First-principles data

* LaScO3 perovskite, (001) film, +3% epitaxial strain, P21/m structure: r2SCAN+rVV10 (remark: not checked against measurements) proportion of the valence band edge derived from oxygen states 0.95, relative contribution of Sc orbitals to the CB edge 0.60, relative contribution of La orbitals to the CB edge 0.35
* the reaction NHN* → NH* + N* on Rh(111): r2SCAN+rVV10//rev-vdW-DF2 (remark: the same calculation in rev-vdW-DF2 missed its lab check; the slab's lower magnetic state isn't used) forward barrier E_a,fwd, referenced to the adsorbed reactant 1.00 eV
* a-InGaZnO4, O atom (bonded to 2 Ga and 1 Zn; to 1 In, 1 Ga and 2 Zn without the defect; 3.77 Å from the defect) at interstitial H (charge +1; as a hydroxyl; nearest metals Ga at 2.3 Å, Zn at 2.6 Å, In at 2.8 Å, In at 2.9 Å and In at 3.0 Å): r²SCAN (remark: not checked against measurements; a learned potential made the glass; includes a lasting rearrangement of the glass; without the cell's charged background, about 0.2 eV higher per unit of positive charge; with the core hole its sign may differ) O 1s BE shift (initial state only) vs. mean O BE of the defect-free film 0.16 eV, initial-state O 1s core-level binding energy shift relative to the same atom in the defect-free structure 0.16 eV
* α-quartz SiO2 (space group P3221), interstitial Cu, charge +1: r²SCAN (remark: such values missed their lab check; the frozen core may make Si's shifts 10 to 20% too large) silicon 2p initial-state chemical shift in binding energy, referenced to the perfect lattice and averaged over the 2 atoms in the lower-valued of 2 distinct sets lying 2.8 Å from the centre of the defect 1.22 eV, mean Si 2p BE shift vs. defect-free bulk in the initial-state approximation (2 atoms 2.8 Å from the defect centre, higher-valued of 2 groups at this distance) 1.29 eV, Si 2p initial-state CLS (binding-energy scale, perfect-crystal reference) of one atom at a distance of 3.3 Å from the defect centre 0.95 eV, Si 2p initial-state CLS (binding-energy scale, perfect-crystal reference) of one atom at a distance of 3.4 Å from the defect centre 0.90 eV
* AlN (amorphous), reaction Al-N + NH3 → Al-NH2 + H-N of one molecule with one Al-N bond, at one representative 1.84 Å Al–N bond, attacked Al coordinated by 4 N, leaving N by 4 Al at 85°, 126° and 129° to that bond: transition-state theory on r2SCAN+rVV10 (remark: not checked against measurements; a learned potential made the glass; other bonds change too; the attacked bond doesn't fully break; no tunnelling or back reaction) lg A at 25 °C (prefactor A in s⁻¹, incl. ZPVE contribution) 15.2, lg A at 400 °C (prefactor A in s⁻¹, incl. ZPVE contribution) 14.0, lg A at 900 °C (prefactor A in s⁻¹, incl. ZPVE contribution) 13.6
* InSb (indium antimonide) (space group No. 216), three-layer twin on (111), both interfaces combined: PBEsol on r2SCAN geometries (remark: not checked against measurements) fault energy per unit area 34.1 mJ/m²
* BaTiO3 perovskite, (001)-oriented film under -1% biaxial strain, monoclinic Cm phase, pseudocubic axes with a ≤ b: r2SCAN+rVV10 (remark: not checked against measurements; functionals give different space groups; the cell is polar, so this may be a frozen ferroelectric's response) formal-charge ionic polarization 23.3 μC cm⁻²
* Mo (space group No. 229), uniaxial strain ⊥ (111), zero transverse strain: r²SCAN minimum eigenvalue of the acoustic tensor at 12% tensile strain 51.1 GPa
* amorphous indium gallium oxide with an atomic In:Ga ratio of 3:1, O atom (bonded to 2 In and 1 Ga at 1.85 to 2.22 Å), pristine structure from quench run 2: LAK on r2SCAN geometries (remark: such values missed their lab check; a learned potential made the glass) ¹⁷O C_Q -4.42 MHz
* gaseous [Zn(OSiMe3)2]2: PBE0-D3(BJ) shortest Zn-O distance, centre to ligand 1.777 angstrom, upper end of the range of central Zn to ligand O distances 1.949 angstrom, intrinsic atomic orbital partial charge on the central zinc 1.49 e, net atomic charge of the central zinc atom by Bader partitioning 1.32 e, distance between the two central atoms 2.842 angstrom
* CaGaN (calcium gallium nitride) (space group No. 129), after r2SCAN structural relaxation: r²SCAN resistivity–mean free path product for transport along a, constant-λ approximation 18.4 ×10⁻¹⁶ Ω m², (ρ₀λ)_c, constant mean free path 99.9 ×10⁻¹⁶ Ω m², resistivity scaling figure of merit ρλ (constant-λ approximation, from orientation-averaged σ) 25.2 ×10⁻¹⁶ Ω m²
* clean copper (111) surface, reaction W(CO)6 → W(CO)5* + CO* (dissociative adsorption), 0.88 nm² supercell: RPBE//r2SCAN+rVV10 (remark: not checked against measurements) reactant adsorption energy (negative if bound) 1.94 eV, product energy referenced to the separated reactants 0.74 eV